MoW2O9 (Cmmm, #65), uniaxial strain ε = -1.5% along [001] / DFT (PBEsol) / volume per atom 14.7 Å³ per atom
Cu2Cd3P10 (R3m, #160), uniaxial strain ε = -0.5% along [1-100] / DFT (PBE) / volume per atom 19.9 Å³ per atom